Computed values

crystal & symmetry & case & method & remark & result \\
\hline
silicon diffusion in the Ru lattice & - & - & DFT-PBEsol & the same calculation in r2SCAN missed its lab check & migration barrier of the pair of substitutional Si and a vacancy on Ru sites 1.89 eV \\
adsorbate-free Ti(0001) surface & - & ordered monolayer of the thiol C6H6S (R-SH → RS* + ½ H2, R = phenyl), 3.37 molecules per nm², 1 per cell & r2SCAN+rVV10 on rev-vdW-DF2 geometries & not checked against measurements; r2SCAN+rVV10's magnetism here may be an artefact; a ring has leant over, and binds through its carbons; without spin, though the layer may be magnetic & reaction energy per molecule (from the uncoated surface and the gas, negative if favourable) -4.03 eV \\
O vacancy near the amorphous HfO$_2$/amorphous Al$_2$O$_3$ interface & - & 0.9 Å into the amorphous HfO2 from interface 1, at a site bonded to 1 Al + 2 Hf & DFT-HSE06 & one site in one model; a metastable level; a nearby site is lower; a lower state of another sort isn't counted; this method missed its lab check; includes rebonding & vertical level above valence band of amorphous HfO2 (charge +1 to 0) 4.54 eV; relaxation energy after the vertical transition (charge +1 to 0) 1.39 eV; vertical level above valence band of amorphous HfO2 (charge 0 to +1) 1.75 eV; relaxation energy after the vertical transition (charge 0 to +1) 1.40 eV; mass-weighted displacement ΔQ between the charge states (+1/0) 3.7 amu^½ Å \\
amorphous In-Ga-Zn oxide (In:Ga:Zn = 2:1:2) & - & Zn atom (bonded to 5 O at 1.97 to 2.23 Å), defect-free, quenched sample 6 & DFT-r2SCAN & such values missed their lab check; a learned potential made the glass & quadrupole coupling C_Q of ⁶⁷Zn -18.9 MHz; field-gradient asymmetry η 0.81 \\
O-vacancy defect in a-Al-Sn-Zn-O of metal composition Al:Sn:Zn = 1:2:4 (atomic) & - & mean over sites & HISS + transition-state theory with r2SCAN prefactors & a learned potential made the glass; not checked against measurements; in r2SCAN it would probably ionise first at most sites; a larger cell would probably lower r2SCAN's barrier at some sites & log10 of the lowest-barrier hop's rate per second (charge 0, the vacancy moves, at 100 °C) -10.6; log10 of the lowest-barrier hop's rate per second (charge 0, the vacancy moves, at 250 °C) -3.7; log10 of the lowest-barrier hop's rate per second (charge 0, the vacancy moves, at 400 °C) 0.2 \\
the reaction RhO(chd)* → RhO* + chd* on Rh(100) & - & chd: 1,3-cyclohexadiene & optB88-vdW//rev-vdW-DF2 & the same calculation in rev-vdW-DF2 missed its lab check & activation barrier from the adsorbed reactant 0.45 eV \\
β-Si3N4(0001) with 6.0 NH2 and 6.0 NH per nm² & - & band of the C-C stretch of C bonded to three C and Ru (mixed with the antisymmetric deformation of CH3 bonded to C; one mode per cell) at the reacting site after the step Ru(dmbd)(CO)3 → Ru(dmbd)(CO)2* + CO (dmbd = 2,3-dimethylbutadiene), 1.5 nm² cell & r2SCAN+rVV10 & not checked against measurements; the product may have lower forms & infrared intensity (per cell, field normal to the surface) 0.1 km/mol \\
In-Ga-O in the amorphous phase (In:Ga at. ratio 2:1) & - & O atom (neighbours Ga at 1.86 Å (which has 4 O), Ga at 1.89 Å (6 O), In at 2.17 Å (6 O)), defect-free, quenched sample 8, 1 eV broadening, energy scale calibrated to ZnO's measured peak & r2SCAN with a full core hole & such values missed their lab check; a learned potential made the glass & onset of the O K-edge absorption (where the cross-section reaches 0.25 Mb) 532.57 eV; centroid of the O K-edge absorption (over 528 to 548 eV) 538.64 eV; peak energy of the O K-edge absorption (1st of 2 peaks) 534.8 eV; peak energy of the O K-edge absorption (2nd of 2 peaks) 539.1 eV \\
O-site Cl dopant in amorphous InGaZnO (In/Ga/Zn = 5/1/6) & - & mean over sites & DFT-HSE06 & a learned potential made the glass; not checked against measurements; a lower hop is often missed; one hop doesn't show how mobile it is; the sites that gave a value needn't be typical & lowest single-hop barrier (charge +1, Cl moves to another place) 1.52 eV \\
α-Al$_2$O$_3$ & R$\bar{3}$c, no. 167 & H at an interstitial site next to substitutional Zn on the Al site, charge -1, spin 1/2, about C3 symmetry, nucleus: Al with 6 O at 1.88 to 1.97 Å and 1 H at 1.95 Å, 1.95 Å from the atom with the most spin & DFT-HSE06 & this charge is never the stable one; the isotropic part lacks core polarization & principal ²⁷Al hyperfine value (smallest in size) -20.8 MHz; principal ²⁷Al hyperfine value (middle in size) -28.3 MHz; principal ²⁷Al hyperfine value (largest in size) -28.3 MHz \\
single interstitial Fe atom in a-HfO$_2$ & - & charge +2, Fermi level at mid-gap, mean over cells' lowest sites & r2SCAN+rVV10 on r2SCAN geometries & not checked against measurements; a learned potential made the glass; the glass settled further in some cells & solution energy (against bulk Fe) 0.28 eV; solution energy (against a free Fe atom) -4.61 eV \\
water-induced Ta–O bond scission in aqueous TaO(OH)$_2$-OTaO(OH)$_2$ (a molecular model of Ta$_2$O$_5$) & - & 1 further explicit water, in pure water, hydrolysis & ωB97M-V/SMD//B3LYP-D4 & this method missed its lab check; the change with temperature is unreliable; rough, as its top isn't a saddle; the metal has fewer neighbors than in many solids, so may react far more easily than its film; the metal may hold too few waters; ωB97M-V's barriers on metals are below measured ones; forms with a further bridge, which can be much lower, were left out & Gibbs energy barrier at 80 °C (largest rise from the reactants or any minimum reached first) 59.5 kJ/mol; log10 of the Eyring rate per bond in s⁻¹ (80 °C, in pure water) 4.1; Gibbs energy barrier at 160 °C (largest rise from the reactants or any minimum reached first) 61.8 kJ/mol; log10 of the Eyring rate per bond in s⁻¹ (160 °C, in pure water) 5.5 \\
GaAs(100)-(2×2), ending in As dimers with one H each & - & etch step *Ga + *AsH + HCl(g) + H2O(g) → *Ga-Cl + *AsH-H + H2O(g) (HCl splitting its H-Cl bond over Ga and AsH, with H2O as the proton's relay), 1.28 nm² cell & r2SCAN+rVV10 & - & zero-point correction to the activation barrier (from the adsorbed state) 0.01 eV; zero-point correction to the transition-state energy (relative to the separated reactants) 0.14 eV; zero-point correction to the co-adsorption energy of both molecules before reaction 0.13 eV; zero-point correction to the reaction energy (from the separated reactants to the separated products) 0.04 eV \\
amorphous multicomponent oxide with In, Ga and Zn cations in a mole ratio of 1:1:2 & - & Zn atom (neighbours O at 1.94, 1.94 and 2.03 Å; H at 1.76 Å; nearest metal In at 3.08 Å; 1.76 Å from the defect) at an O vacancy holding two H (charge +2; as one H on metal and a hydroxyl; the missing O was bonded to 2 In and 2 Zn; nearest metals Zn at 1.9 Å, In at 2.2 Å, In at 2.5 Å, Zn at 2.6 Å and Ga at 3.3 Å) & r2SCAN ΔSCF & not checked against measurements; a learned potential made the glass; without the cell's charged background, about 0.2 eV higher per unit of positive charge & core-level Zn 2p binding-energy shift (relative to its element's mean in the defect-free film) 0.42 eV \\
gaseous MoCl3(PMe3) & - & name: trichloro(trimethylphosphine)molybdenum & G0W0@ωB97X-D3(BJ)//ωB97X-D3(BJ) & not checked against measurements; a ground state's spin is unsure & binding energy of occupied level 19 (counted from the highest, with levels of like energy grouped) 16.3 eV; binding energy of occupied level 20 (counted from the highest, with levels of like energy grouped) 18.9 eV; binding energy of occupied level 21 (counted from the highest, with levels of like energy grouped) 23.5 eV; binding energy of occupied level 22 (counted from the highest, with levels of like energy grouped) 23.6 eV; binding energy of occupied level 23 (counted from the highest, with levels of like energy grouped) 24.0 eV; binding energy of occupied level 24 (counted from the highest, with levels of like energy grouped) 25.5 eV \\
GaN & - & substitutional F on the N site next to substitutional Be on the Ga site, net spin 1 μB at charge 0 and 0 μB at charge -1 & DFT-HSE06 & one charge is never the lowest (negative U) & transition level above valence band (0/-1) 2.69 eV; transition level below conduction band (0/-1) 0.52 eV \\
reaction Ru(acac)* + H* → Ru* + Hacac* on Al/Ru-terminated RuAl(110) & - & Hacac: acetylacetone (enol), acac: acetylacetonate & rev-vdW-DF2 & this method missed its lab check; the saddle is only one stage's, and another may be higher; a much lower path may exist; DFT didn't follow the whole path & activation barrier from the separately adsorbed reactants 1.99 eV \\
Si(001)-(2×1):H & - & reaction GeH3SiH3(g) + H* → SiH3* + GeH4(g) (exchange with a surface group; the molecule's Si atom gives one of its own H atoms to the leaving group, and takes the surface's) at a surface Ge atom next to Si, 2.36 nm² cell & transition-state theory on HSE06-D3(BJ)//r2SCAN+rVV10 with a ωB97M-V cluster correction & not checked against measurements & log10 of the rate of crossing the barrier in s⁻¹ (from the gas at 1 Torr, per free site, 400 °C) -9.8; log10 of the rate of crossing the barrier in s⁻¹ (from the gas at 1 Torr, per free site, 600 °C) -6.9; log10 of the rate of crossing the barrier in s⁻¹ (from the gas at 1 Torr, per free site, 800 °C) -5.0; log10 of the rate of crossing the barrier in s⁻¹ (from the gas at 1 Torr, per free site, 1000 °C) -3.7; log10 of the rate constant of crossing the barrier in s⁻¹ (from the adsorbed state, 400 °C) -2.4; log10 of the rate constant of crossing the barrier in s⁻¹ (from the adsorbed state, 600 °C) 1.2 \\
InAlP$_2$ (space group P-4m2) in which Zn replaces 3.12% of the In atoms (3.4×10²⁰ cm⁻³) & - & ordered alloy, periodic array of neutral dopants, at the undoped r2SCAN lattice, no spin-orbit coupling & LAK on r2SCAN geometries & not checked against measurements & energy of the conduction valley at 0.21 of the way from Γ to Z relative to the band edge (undoped host) 0.137 eV; change on doping in the energy of the conduction valley at 0.21 of the way from Γ to Z relative to the band edge -0.006 eV; energy of the conduction valley at R relative to the band edge (undoped host) 0.323 eV; change on doping in the energy of the conduction valley at R relative to the band edge -0.009 eV \\
an extra Cl atom in amorphous Ti42Si8N50 & - & mean over cells, without zero-point energy & DFT-r2SCAN & not checked against measurements; a most stable site has a host atom moved to another place, and a lower one may have been missed; the glass itself settled at a site, which makes this unsure; a site's energy may be too low, if the glass itself settled; a learned potential made the glass & solution energy at the most stable site (per atom, from Cl2 gas) -2.04 eV \\
4H-SiC/SiO$_2$ heterostructure formed on the polar faces & - & added N atom (bonded to 3 Si at 1.77 to 2.02 Å; 0.3 Å into the amorphous SiO2 from the interface at the Si face (0001) of 4H-SiC) at a C dangling bond (backed by three Si, a C adatom over a second-layer C) with N in place of the C (charge 0; 0.3 Å into the amorphous SiO2 from the interface at the Si face (0001) of 4H-SiC) in a stack & HSE06 ΔSCF & atoms' shifts narrowly missed their lab check; one small model of the interface; atoms move off their sites & core-level N 1s binding energy (from the valence band maximum of 4H-SiC, calibrated to one measured line) 394.30 eV \\
AlN (space group P63mc) doped with 3.0×10²¹ cm⁻³ Te (6.25% of the N sublattice) & - & periodic array of neutral dopants, at the undoped r2SCAN lattice, no spin-orbit coupling & HSE06 on r2SCAN geometries & not checked against measurements; the structure may be peculiar to so small a cell & calculated mean energy of the lowest majority-spin Te p level in the gap (above the valence band edge) 0.080 eV; calculated bottom of the lowest majority-spin Te p level in the gap (above the valence band edge) -0.080 eV; calculated top of the lowest majority-spin Te p level in the gap (above the valence band edge) 0.25 eV; filling of the lowest majority-spin Te p level in the gap 100 %; share on Te of the lowest majority-spin Te p level in the gap 44 % \\
near-interfacial germanium vacancy in a SiO$_2$/Si$_{0.75}$Ge$_{0.25}$ heterostructure ((110) orientation, Si$_{0.75}$Ge$_{0.25}$ strained to match Si) & - & 8.7 Å into the Si0.75Ge0.25 from interface 1, at a site bonded to 2 Ge + 2 Si & DFT-HSE06 & one site in one model & net spin moment (charge state +2) 0.00 μB; shortest distance across the vacancy, Si-Ge (charge state +2) 3.89 Å \\
InSb (F-43m) with As replacing 3.12% of the Sb atoms (4.5×10²⁰ cm⁻³) & - & periodic array of neutral dopants, at the undoped r2SCAN+rVV10 lattice, no spin-orbit coupling & LAK on r2SCAN geometries & not checked against measurements & calculated band gap of the undoped host 0.346 eV; calculated gap between the doped cell's filled and empty bands (at the sampled k-points) 0.283 eV \\